At the PET-OMat-S (machine-learned potential) level, NiCu6 (#166) shows a volume per atom of 12 Å^3/atom.

According to HSE06 hybrid DFT, Ta2Si (I4/mcm) (+0.8% uniaxial strain along [100]) has a volume per atom of 16 Å^3/atom.

At the SevenNet-0 (machine-learned potential) level, Pt2Cu4Al9 (#164) shows an elastic tensor component C44 of 22.24 GPa, a Hill-averaged Poisson ratio of 0.405, a polycrystalline longitudinal sound velocity of 4.847 km/s, an aggregate shear-wave velocity V_S of 1.936 km/s and a Debye temperature from elastic wave velocities of 262.4 K.

According to v2-sregTM, SrCu2Si2 (I4/mmm) (at 16 GPa) has a computed band gap E_g of 0.0 eV.